DFT results

## BaAgSbSe3 in P21/m, #11
optB86b-vdW results
remark: doubtful: it includes the strain energy of another functional's geometry
E_form: -0.8 eV/atom

## Ga7N3As4 in R3, #146
PET-OMAD-S (machine-learned potential) results
E_form: -0.3 eV/atom